First-principles data

We ran BEEF-vdW on rescaled rev-vdW-DF2 geometries on substitutional B at the Ni site 2.1 Å below the Al/Ni-terminated NiAl(110) surface (relaxed B position: off-site) (remark: the same calculation in rev-vdW-DF2 missed its lab check on pure metals) and found that its substitution energy (B taken from gaseous BH3 minus 3/2 H2, Ni returned to ferromagnetic solid Ni) is 1.62 eV and its segregation energy (from the like site 4.2 Å deep, negative if this site is favored) is -0.30 eV.
We ran RPBE on rescaled rev-vdW-DF2 geometries on Cu substituting for one Si atom at a depth of 2.5 Å in Si-terminated tetragonal MoSi2(112) (remark: the same calculation in rev-vdW-DF2 missed its lab check on pure metals) and found that its substitution energy (Cu taken from solid Cu, Si returned to solid Si) is 1.38 eV and its segregation energy (from the like site 4.4 Å deep, negative if this site is favored) is -0.34 eV.
When substitutional B at a site 4.4 Å below the Mo(110) surface is calculated with r2SCAN+rVV10 on rescaled rev-vdW-DF2 geometries (remark: the same calculation in rev-vdW-DF2 missed its lab check on pure metals), the substitution energy (B taken from gaseous BH3 minus 3/2 H2, Mo returned to solid Mo) is 1.04 eV.
When substitutional Hf at a site 4.6 Å below the Ru(10-10) surface is calculated with BEEF-vdW on rescaled rev-vdW-DF2 geometries (remark: the same calculation in rev-vdW-DF2 missed its lab check on pure metals), the substitution energy (Hf taken from solid Hf, Ru returned to solid Ru) is -0.76 eV.
When substitutional S at a site 2.2 Å below the Ir(111) surface is calculated with RPBE on rescaled rev-vdW-DF2 geometries (remark: the same calculation in rev-vdW-DF2 missed its lab check on pure metals), the substitution energy (S taken from gaseous H2S minus H2, Ir returned to solid Ir) is 2.23 eV and the segregation energy (from the like site 4.4 Å deep, negative if this site is favored) is -0.61 eV.
We ran r2SCAN+rVV10 on rescaled rev-vdW-DF2 geometries on substitutional N at a site 1.8 Å below the Rh(100) surface (relaxed N position: off-site) (remark: the same calculation in rev-vdW-DF2 missed its lab check on pure metals) and found that its substitution energy (N taken from gaseous NH3 minus 3/2 H2, Rh returned to solid Rh) is 1.53 eV and its segregation energy (from the like site 3.7 Å deep, negative if this site is favored) is -2.25 eV.
When Ir in place of one Ni atom 4.0 Å below the Ni/Si-terminated NiSi(111) surface (axes b < a < c) is calculated with BEEF-vdW on rescaled rev-vdW-DF2 geometries (remark: the same calculation in rev-vdW-DF2 missed its lab check on pure metals), the substitution energy (Ir taken from solid Ir, Ni returned to ferromagnetic solid Ni) is -0.35 eV.
We ran r2SCAN+rVV10 on rescaled rev-vdW-DF2 geometries on As substituting for one Al atom at a depth of 4.3 Å in Al/Rh-terminated RhAl(110) (remark: the same calculation in rev-vdW-DF2 missed its lab check on pure metals) and found that its substitution energy (As taken from gaseous AsH3 minus 3/2 H2, Al returned to solid Al) is 2.17 eV.